We ran r2SCAN on HSE06 geometries on the nitrogen–hydrogen complex (N_{O}–H_{i}) in HfSiO4 in I41/amd, #141 (charge +1, spin 1/2, about C1 symmetry, nucleus: H with 1 N at 1.03 Å and 1 Hf at 2.55 Å, part of the defect, 1.03 Å from the atom with the most spin) (remark: this charge is never the stable one) and found that its isotropic hyperfine constant a of the ¹H nucleus is -46.6 MHz, its ¹H anisotropic hyperfine constant b (A∥ = a + 2b) is 25.0 MHz and its integrated spin magnetization in the atom's Voronoi volume is 0.028 electrons.